r2SCAN molecular dynamics run on bare Pt(111), one impact of a neutral 6.8 eV Xe atom, incident at 30° from the normal, on a line that passes 1.76 Å from Pt at the top and 1.02 Å from Pt at the top, slab at 0 K, depths below the host's highest atom, negative above it (remark: one trajectory, not a mean) finished: rise in potential energy 377.7 fs into the simulation = 1.08 eV, rise in potential energy 419.7 fs into the simulation = 1.53 eV
RPBE//rev-vdW-DF2 run on the reaction 13 Al(CH3CH(CH2)CH3)3(g) + 3 TiCl4(g) → Ti3Al(s) + 12 Al(CH3CH(CH2)CH3)2Cl(g) + 15/2 CH3CH(CH3)CH3(g) + 15/2 CH3C(CH2)CH3(g) (remark: this method missed its lab check, putting depositions too far uphill) finished: ZPE-uncorrected reaction energy (electronic energies only) = -4.25 eV, thermodynamic driving force as ΔG of reaction at 200 °C, each gas at 1 bar = -13.26 eV, thermodynamic driving force as ΔG of reaction at 300 °C, each gas at 1 bar = -15.06 eV, thermodynamic driving force as ΔG of reaction at 400 °C, each gas at 1 bar = -16.83 eV
GGA-PBEsol run on surface vacancy in fcc Rh(110), in a larger cell of 160 sites, ideal cut (remark: not checked against measurements) finished: energy of formation, E_f, measured from the bulk = 0.60 eV
r²SCAN run on a-InGaO (In:Ga = 3:1), O atom (bonded to 2 In and 1 Ga; to 3 In and 1 Ga without the defect; 3.07 Å from the defect) at an O vacancy holding one H (charge -1; as H on metal; the missing O was bonded to 2 In and 1 Ga; nearest metals In at 2.0 Å, In at 2.0 Å, In at 3.4 Å, In at 3.4 Å and In at 3.5 Å) (remark: such values missed their lab check; a learned potential made the glass; metals trap two of the electrons, and in HSE06 such forms are almost never as stable as charge +1) finished: C_Q (e²qQ/h) of ¹⁷O = 4.12 MHz, quadrupolar asymmetry parameter ηQ = 0.47
HSE run on MgO, substitutional Li impurity at the Mg site (Li_Mg), in its lowest form at each charge (remark: the supercell may bias an open shell's anisotropy; not checked against measurements) finished: defect level E(0/-1) − Ev, hydrostatic strain with ΔV/V₀ = -1.5% = 0.377 eV, defect level E(0/-1) − Ev, hydrostatic strain with ΔV/V₀ = +1.5% = 0.379 eV, Ev-referenced 0/-1 charge-state transition energy at -2% biaxial strain in the (001) plane, most favourable orientation = 0.331 eV, Ev-referenced 0/-1 charge-state transition energy at +2% biaxial strain in the (001) plane, most favourable orientation = 0.358 eV, defect level E(0/-1) − Ev in the most stable orientation, uniaxially stressed along [110] to -1% strain = 0.348 eV, defect level E(0/-1) − Ev in the most stable orientation, uniaxially stressed along [110] to +1% strain = 0.342 eV
RPBE on r2SCAN geometries run on tungsten in place of an nickel atom in amorphous Ni60Nb40, mean over sites (remark: the same calculation in r2SCAN missed its lab check; a learned potential made the glass; only 1 site gave a value; sites were chosen for an easy hop of the host's atom) finished: activation energy of the vacancy hop relative to that of Ni itself (difference in barriers minus vacancy binding) = -0.01 eV
PBEsol on rescaled r2SCAN geometries run on additional O atom in a-Ta75Si25, in one cell, at the highest saddle of the easiest endless path, with nearby atoms Ta 1.95, Ta 2.00, Ta 2.07 Å away, without zero-point energy (remark: not checked against measurements; for H in metallic glasses such barriers are mostly above the measured ones; a learned potential made the glass) finished: activation energy of permeability (per atom, from triplet-state O2 gas) = -2.08 eV
r2SCAN+rVV10 run on 0.25 ML O(hcp)/Ru(0001)-(2×2), C atom (bonded to 2 H, O and C; one of 4 alike) of intact adsorbed Si(OEt)4, coverage 0.99 per nm² finished: carbon–hydrogen bond length = 1.09 Å, carbon–oxygen bond length = 1.47 Å, d(C–C) = 1.51 Å, vertical offset Δz from the highest non-H atom of the pre-adsorption surface = 1.9 Å